amorphous InGaZnO₄ cooled from the melt at 3 K/ps, O atom (bonded to 2 Ga and 2 Zn; 2.79 Å from the defect) at an O vacancy holding one H (charge +1; as H on metal; the missing O was bonded to 2 In, 1 Ga and 1 Zn; nearest metals Ga at 1.6 Å, Zn at 2.0 Å, In at 2.2 Å, In at 2.6 Å and Zn at 3.3 Å) by HSE06 on r²SCAN geometries (remark: such values missed their lab check; a learned potential made the glass) => electric quadrupole coupling constant C_Q of the O-17 nucleus 2.78 MHz